cubic ScIn₃N₄ [#215] was studied in PET-MAD-S 1.6 (machine-learned potential), where its enthalpy of mixing ΔH_mix from the F4̄3m end members ScN and InN equals 18.27 meV per atom.

Sc3InN4 [P-43m] was studied in DFT-PBE, where its enthalpy of mixing ΔH_mix from the F4̄3m end members ScN and InN equals 0.846 meV per atom.